Calculated properties

zinc(II) oxide, Mgᵢ defect, charge +2 by DFT-r2SCAN (remark: rough, as an atom is too loosely held to be harmonic) => Mg–O stretching force constant for the nearest O atom 7.2 eV/Å², bond-stretching force constant between magnesium and each of its 2nd to 3rd closest oxygen atoms 2.3 eV/Å², radial spring constant between magnesium and the 4th to 5th closest oxygen atoms 0.4 eV/Å², spring constant along the line from magnesium to the 6th closest oxygen atom -1.5 eV/Å², k_stretch(Mg–Zn) for the 2 nearest Zn atoms 4.9 eV/Å², k_stretch(Mg–Zn) for the 3rd nearest Zn 4.6 eV/Å²